Computed values

Task: estimate the HSE06+D3(BJ) result for InP (P4/nmm).
Answer: minimum optical phonon frequency ω_min at the Γ point (imaginary modes negative) 79.31 1/cm